Computed values

compound	symmetry	system	method	remark	result
SiH3CH3_ad → CH3_ad + SiH3_ad on Cl-precovered NiSi2(111) (Si-term., 9.5 Cl_ad/nm²)	-	periodic surface cell of 1.15 square nanometres	rev-vdW-DF2	not checked against measurements; the surface itself rearranges; the layer rearranges into a higher form than its reference, and a lower one may exist	ΔE_rxn (species adsorbed separately) 1.07 eV
CH3CHNCH3* → CH3CNCH3* + H* on Co/Si-terminated CoSi2(110)	-	-	optB88-vdW//rev-vdW-DF2	the same calculation in rev-vdW-DF2 missed its lab check	activation energy from the adsorbed reactant 0.38 eV; apparent activation barrier, referenced to the gas-phase reactant -1.36 eV
a single Sn adatom on Rh(111)	-	-	transition-state theory on PBEsol	the same calculation in r2SCAN+rVV10 missed its lab check on barriers; only a scale, as the barrier is under 3 kT	Γ_hop per path in the easiest direction at 250 °C 9.7e+10 s⁻¹; Γ_hop per path in the easiest direction at 400 °C 1.8e+11 s⁻¹
H2O on the Al-terminated (10-11) surface of Ni2Al3	-	-	rev-vdW-DF2	-	ΔE_ZPE,ads 0.07 eV; sum of net atomic Bader charges over the adsorbate -0.14 e; Δφ on adsorption at 1.21 nm² per adsorbate -0.35 eV; largest harmonic frequency of the adsorbed species 3565 cm⁻¹
V_O with 2 added H near the a-SiO2/a-InGaZnO4 interface	-	5.6 angstroms inside the SiO2 (amorphous) from interface 2	HSE06	one site in one model; the passivant doesn't stay bonded at the defect; includes a wider rearrangement of the stack; an unsure charge correction; its depth differs with its charge; not checked against measurements	Eb (positive = bound) vs. 2 isolated interstitial H atoms 4.1 Å into a-SiO2, EF at the VBM of a-InGaZnO4 1.69 eV; EB (bound if positive) relative to 2 separate interstitial H atoms at 4.1 Å in a-SiO2, for EF = E_CBM(a-InGaZnO4) 1.06 eV
amorphous multicomponent oxide with In, Ga and Zn cations in a mole ratio of 1:1:2	-	In atom (bonded to 6 O; 3.08 Å from the defect) at interstitial H (charge -1; as a hydroxyl; nearest metals Zn at 2.5 Å, Zn at 2.5 Å, Zn at 2.7 Å, Ga at 2.8 Å and In at 3.1 Å)	LAK on r2SCAN geometries	such values missed their lab check, which had only other elements; a learned potential made the glass; it may ionize in a larger cell; metals trap two of the electrons, and in HSE06 such forms are almost never as stable as charge +1; includes a lasting rearrangement of the glass	indium-115 quadrupolar coupling C_Q 152 MHz
amorphous Si2N2O surface bearing 1.7 NH2 groups, 3.4 OH groups and 3.4 NH groups per square nanometer	-	etch step (*N)(*O)2Si(NH2) + HF(g) → (*O)2SiF(NH2) + *NH (HF breaking the Si-N back bond, with a neighbouring group of the surface as the proton's relay), cleavage of the 1.72 Å bond of the Si initially coordinated by O at 1.63 and 1.64 Å and N at 1.71 and 1.72 Å, cell area 1.18 nm²	HSE06-D3(BJ)//r2SCAN+rVV10	one patch of a glass that a learned potential made; one site of one small amorphous model; the surface is metastable, as it has a lower form	calculated E_gap (thin slab, incl. surface states, before reaction) 5.19 eV; highest occupied orbital energy of the initial slab on the absolute vacuum scale -6.25 eV; LUMO level of the slab before the etch step (E_vac = 0) -1.06 eV
C	Fd-3m	Be on C's site next to O on C's site, charge -1, spin 1/2, about Cs symmetry, nucleus: Be with 1 O at 1.62 Å and 3 C at 1.64 to 1.65 Å, part of the defect, 2.75 Å from the atom with the most spin	DD-PBE0 on HSE06 geometries	-	A_iso(⁹Be) -0.21 MHz; ⁹Be dipolar HFC constant A_dip (A∥ = A_iso + 2A_dip) -0.52 MHz; e²qQ/h (⁹Be) 1.74 MHz; spin-up minus spin-down electron count in the atom's Voronoi cell 0.002 electrons
Cu thermal ALD on Cu(111) with alternating [Cu(iPr-amd)]2 and Al(CH3)3 pulses, [Cu(iPr-amd)]2 first	-	doses: 10 Pa for 2 s then 100 Pa for 10 s, with 5 s purges, iPr-amd: N,N'-diisopropylacetamidinate	a mean-field microkinetic model on optB88-vdW//rev-vdW-DF2 (worse than guessing on published processes)	this model missed its lab check; the precursor already loosens a ligand as it lands; the model has no sink for the precursor's carbon, so any that stays limits growth; unlimited, CVD-like growth from an endless supply of gas, with solid C favoured	net areal density of Cu atoms added per cycle at 400 °C 55000 atoms/nm²
α-quartz (SiO2) (0001) with 9.7 geminal silanols per nm² and 5.6 per nm² of added HF	-	one impact of a neutral 50 eV Ar atom, incident along the normal, aimed at a point 0.1 Å from the highest Si atom, on a line that passes 0.63 Å from O 3.1 Å above the top and 0.63 Å from H 2.6 Å above the top, slab at 0 K, at the moment of the greatest force on the projectile	r2SCAN molecular dynamics	the total energy wasn't well conserved; one trajectory, not a mean	kinetic energy of the projectile 29.45 eV
Ho-doped tetragonal (P42/nmc) Hf0.5Zr0.5O2 with Ho on 18.8% of cation sites and compensating vacancies on 4.69% of O sites	-	fully relaxed, single Hf13Zr13Ho6O61 SQS	r2SCAN+rVV10	this method missed its lab check; the tetragonal cell is distorted, and is tetragonal only on average; nearer to cubic than to tetragonal	mean static relative permittivity at constant strain 29.0; lowest eigenvalue of the clamped static dielectric tensor 26.1; intermediate principal static dielectric constant (strain-clamped) 26.7; highest principal static k value at fixed strain 34.4
gallium nitride (GaN)	-	defect pair of Ga-site Cd and Ga-site Cd, net magnetization 2 μB (q = 0), 1 μB (q = -1)	DD-r2SCAN	from an extrapolated curve; such barriers missed their lab check, and real ones can be far lower	ΔEb for hole capture, q = -1 (classical, from potential energy curves along the configuration coordinate) 0.13 eV; Marcus hole-capture barrier, q = -1 0.05 eV
surface-fluorinated wurtzite ZnO(10-10), θ(F) = 11.9 nm⁻²	-	ligand transfer F* + CH3COCl → Cl* + CH3COF, which hands Cl to a top Zn atom (originally bonded to 4 F and 1 O), in-plane supercell area: 1.34 nm2	rev-vdW-DF2//r2SCAN+rVV10	r2SCAN+rVV10 missed its lab check on barriers; a higher saddle may lie on the way; the barrier may be largely the molecule's release from another site; the surface is metastable, as it has a lower form	energy of the transition state relative to the isolated reactants -0.21 eV; barrier for the reverse step, starting from the adsorbed products 0.66 eV
2H-WS2:Mn (P63/mmc, [Mn] = 7.7×10²⁰ cm⁻³, 4.17% of W sites)	-	bulk layered crystal, periodic array of neutral dopants, at the undoped r2SCAN+rVV10 lattice, site symmetry mm2	r2SCAN+rVV10	not checked against measurements; another form is close in energy, and other methods may prefer it	mean linear eigenstrain of the cell -0.083 %; c-axis lattice strain upon cell relaxation -0.193 %; stress-free strain perpendicular to c -0.027 %; linear lattice strain per unit dopant concentration -1.08 Å³; calculated band gap change due to dopant-induced lattice strain alone -0.010 eV
bare amorphous Al2O3	-	surface Al atom (bonded to 3 O, and to N of the adsorbate; 0.2 Å below the adsorbate-free surface's top heavy atom) beside intact adsorbed aniline, coverage 0.90 per nm²	HSE06 ΔSCF on r2SCAN+rVV10 geometries	one small patch, and a learned potential made the glass; its calibration, in a metal, may not carry over	BE(Al 2p3/2) relative to E_vac of the surface prior to adsorption (single-line experimental calibration) 79.29 eV
bare Ir(111)	-	band of the C-C stretch of CH bonded to two C and Ir (mixed with the bend of CH bonded to two C and Ir; skeletal bend at Ir bonded to two C and 9 Ir; the lower in wavenumber of 2 such; one mode per cell) at the reacting site before the step C5H5* + H* → CpH (earlier: CpH dissociates at a bond to H), 1.0 nm² cell	PBEsol	-	average length of the stretching bonds 1.477 angstrom
amorphous Ga-Zn oxide (Ga:Zn = 1:2)	-	Ga atom (bonded to 5 O at 1.86 to 2.13 Å), defect-free, quenched sample 4	HSE06 on r2SCAN geometries	such values missed their lab check; a learned potential made the glass	⁷¹Ga quadrupole coupling constant (C_Q) -10.8 MHz
F diffusion along the Σ7 (321)[-111] symmetric tilt grain boundary in bcc W	-	-	RPBE	the same calculation in r2SCAN missed its lab check	total activation energy for diffusion along [-111] 0.37 eV; total activation energy for diffusion along [1-45] 3.08 eV; change in diffusion activation energy from bulk to boundary (direction of lowest activation energy) -0.77 eV; ΔQ + E_seg for the direction of lowest activation energy, with ΔQ = Qgb − Q_bulk -3.66 eV
gaseous LaCl3(C2H4)	-	name: trichloro(ethylene)lanthanum	G0W0@ωB97X-D3(BJ)//ωB97X-D3(BJ)	not checked against measurements	binding energy of occupied level 7, counted from the highest, with levels of like energy grouped 18.0 eV; binding energy of occupied level 8, counted from the highest, with levels of like energy grouped 21.3 eV; binding energy of occupied level 9, counted from the highest, with levels of like energy grouped 23.0 eV; binding energy of occupied level 10, counted from the highest, with levels of like energy grouped 23.6 eV; binding energy of occupied level 11, counted from the highest, with levels of like energy grouped 26.1 eV; binding energy of occupied level 12, counted from the highest, with levels of like energy grouped 27.1 eV
aqueous conversion of [Ba(H3SiO4)(H2O)8]⁺ (capped square antiprismatic, singlet, ligand bound by 1 OH, protonated at O ×2 and coordinated O) to [Ba(H3SiO4)(H2O)6]⁺ (dodecahedral, singlet, ligand bound by 1 O and 1 OH, protonated at O ×2 and coordinated O)	-	balanced by liquid water; ligand, in any protonation state: silicate	LC-ωPBE-D3(BJ)/SMD//B3LYP-D4 with no outer waters	not checked against measurements	standard Gibbs free energy change at 25 °C -4.4 kJ/mol
a single Al adatom on Ru(0001) under 1.5% of biaxial compression	-	-	transition-state theory on r2SCAN+rVV10	not checked against measurements; the program warned about an electronic state; only a scale, as the barrier is under 3 kT	Γ_hop per path in the easiest direction at 400 °C 2e+11 s⁻¹
Hg-doped GaAs (F-43m, 6.9×10²⁰ cm⁻³, 3.12% of Ga sites substituted)	-	neutral dopants on a regular lattice, r2SCAN cell of the dopant-free crystal, SOC off	r2SCAN	not checked against measurements	free-hole count per dopant 1
non-crystalline Ga-Zn oxide of metal composition Ga:Zn = 5:1	-	O atom (bonded to 3 Ga; 3.22 Å from the defect) at an O vacancy (charge 0; the missing O was bonded to 3 Ga; nearest metals Ga at 1.2 Å, Ga at 1.7 Å, Ga at 2.6 Å, Ga at 3.1 Å and Ga at 3.1 Å)	r2SCAN	such values missed their lab check; a learned potential made the glass; includes a lasting rearrangement of the glass	¹⁷O quadrupole coupling constant (C_Q) 5.63 MHz; electric field gradient asymmetry parameter 0.38
non-crystalline HfSiO4	-	reaction Hf-O + H2S → Hf-SH + H-O of one molecule with one Hf-O bond, one bond chosen as representative, 2.02 Å long, coordination 6 O at the attacked Hf and 3 Hf at the leaving O, angles to the bond at that O 113° and 147°	PBE0-D3(BJ) on r2SCAN+rVV10 geometries	a learned potential made the glass	calculated gamma-point energy gap of the simulation cell before exposure to the molecule 6.71 eV; calculated Γ-point band gap of the supercell in the pre-reaction complex 6.48 eV
borophosphosilicate glass (Si28B6P4O75, B:P:Si = 3:2:14)	-	reaction P-O + CH3OH → P-OCH3 + H-O of one molecule with one P-O bond, single typical bond, r = 1.57 Å, nearest neighbors 4 O for the attacked P and 1 P + 1 Si for the leaving O, θ = 123° at that O, molecule alongside but not yet reacted	r2SCAN+rVV10	the glass is a bond-switching model	net charge on the attacked P by Bader partitioning 3.78 e; partial charge (Bader) on the leaving O -1.59 e; net atomic charge of the molecule's O from Bader analysis -1.21 e; Bader charge of the transferred hydrogen 0.66 e
β-gallium oxide	-	defect pair of O-site C and H at an interstitial site, O site type: 3 × Ga at mean 1.91 Å, spin polarization 1 μB at q = +2 and 0 μB at q = +1, metastable minimum used for q = +1	DD-r2SCAN	it has rearranged away from the named sites; one charge is never the lowest (negative U); such barriers missed their lab check, and real ones can be far lower	classical e⁻ capture barrier (CCD curve crossing, q_initial = +2) 0.09 eV; Marcus electron-capture barrier, q = +2 0.11 eV
m-hafnium oxide	-	defect pair of Hf-site Al and O-site S, charge 0, spin 1/2, on the O site with 3 Hf at a mean 2.08 Å, about C1 symmetry, nucleus: Hf with 7 O at 2.04 to 2.27 Å, 3.53 Å from the atom with the most spin	PBEsol on HSE06 geometries	this charge is never the stable one	spin-up minus spin-down electron count in the atom's Voronoi cell 0.000 electrons
(100)-oriented Si0.5Ge0.5 with a 2×1 surface whose dimer atoms each carry one H	-	etch step (*Ge)2(*SiH)Ge• + CH3Cl(g) → (*Ge)2(*SiH)GeCl + CH3(g) (the dangling bond taking Cl from CH3Cl), lateral cell size: 1.22 nm²	r2SCAN+rVV10	its k-points omit Γ, so the gap may be too wide; one random arrangement of the alloy	lowest unoccupied energy level of the slab relative to vacuum after the reaction step and removal of any gaseous product -3.72 eV
transition state of the gas-phase ligand exchange Hf(N(CH3)2)4 + BCl3 → Hf(N(CH3)2)3Cl + BCl2N(CH3)2	-	singlet PES, step 2/2	ωB97X-D3(BJ)	-	magnitude of the imaginary wavenumber 82 cm⁻¹; sum of Hirshfeld atomic charges Σq over the fragment from reactant 1 0.17 e
MgZn7Se8	No. 216	Se-site As, site 16e of an ordered alloy, 4 Zn neighbours, ⟨d⟩ = 2.47 Å	r2SCAN with HSE06 band edges	the host's gap may be too narrow; this method missed its lab check	(+/0) CTL above the VBM 0.13 eV; (+/0) CTL below the CBM 2.37 eV; (0/−) CTL above the VBM 0.75 eV; (0/−) CTL below the CBM 1.75 eV
InAl3As4	No. 215	Al-site Ta, ordered alloy, under the most favorable growth conditions for the defect, Δμ_Ta = -0.93 eV and Δμ_Al = -0.91 eV relative to the elemental phases	r2SCAN with HSE06 band edges	the defect may not keep this charge in a larger cell; not checked against measurements	formation energy at the VBM for charge state -2 7.62 eV
fourth transition state in the aqueous cleavage of the Si-O bond of Si(NH2)2(OH)-OSiH3 (a cluster model of silicon oxynitride) by H2F3⁻	-	3 further explicit waters, etchant at 1 mol/L, associative path; at this point: Si-O breaks	ωB97M-V/SMD//B3LYP-D4	-	Wiberg bond order (WBO) of the silicon–oxygen bond to the leaving group 0.07; IAO charge on the central Si atom 1.93 e; IAO-derived partial atomic charge on the O being displaced -1.06 e